Calculated properties

Within SevenNet-l3i5 (machine-learned potential), antiperovskite Co$_4$N is found to have a V/N of 10 A^3/atom.

Within MACE-MPA-0 (machine-learned potential), AgFeClBr3 (space group P1) is found to have a V/N of 35 A^3/atom.

CeGd$_2$In$_3$ (space group P4/mmm, #123) was studied in PET-OMat-S (machine-learned potential), where its V/N equals 27 A^3/atom.

Within HSE12, Hf2AuAl (space group I4/mmm) is found to have a V/N of 19 A^3/atom.